Simulation summary

## CTi2V [P63/mmc, hexagonal], (11-20) slab, 7.3 Å film
r²SCAN+rVV10 results
surface energy γ: 2.43 J m-2

## AuGaPd2Sc4 [R-3m, rhombohedral], (10-10) slab, 5.4 Å film
MS1 results
remark: doubtful: it includes the strain energy of another functional's geometry
surface energy γ: 1.46 J m-2